Simulation summary

| compound | space group | system | theory | result |
|---|---|---|---|---|
| orthorhombic YRu₂GaC | Cmcm, No. 63 | - | rVV10+U+SOC | DOS within ~0.2 eV of EF 0.850 states/eV per atom |
| hexagonal SrAgSn | P-6m2, No. 187 | - | HSE03 | DOS within ~0.2 eV of EF 0.204 states/eV per atom |
| CoGaAl | P42/mmc | +3% uniaxial strain along [001], other dimensions held | r2SCAN meta-GGA | DOS within ~0.2 eV of EF 0.485 states/eV per atom; E_strain 12.55 meV per atom; uniaxial stress (+ tensile, − compressive) 8.970 GPa |
| orthorhombic ZnNi₅ | Cmmm, No. 65 | - | DFT (PBEsol) | DOS within ~0.2 eV of EF 1.266 states/eV per atom; spin polarisation near the Fermi level -58.28 %; maximum site-projected spin moment 0.415 μ_B; MCA energy (positive for easy-axis anisotropy) -0.009 meV per atom; Ku -0.140 MJ/m³; orbital moment of the most magnetic element 0.030 μ_B |